[r²SCAN+rVV10] PdTi₂S₆ (palladium titanium sulfide) [No. 2], T = 300 K: lattice thermal conductivity = 7.9 W/(m K), isotopically pure lattice thermal conductivity = 8.0 W/(m K), lattice thermal conductivity in 100 nm grains = 5.4 W/(m K), lattice thermal diffusivity = 4.2 mm²/s, isochoric heat capacity = 1.88 MJ/(m³ K), heat capacity weighted anharmonic linewidth percent of frequency = 1.6
[r2SCAN] SrGaS₃ (strontium gallium sulfide) [No. 2], T = 600 K: cubic forces at classical thermal displacements percent of harmonic = 27, four phonon percent of heat carrying phonons scattering = 15, tunnelling percent of conductivity = 22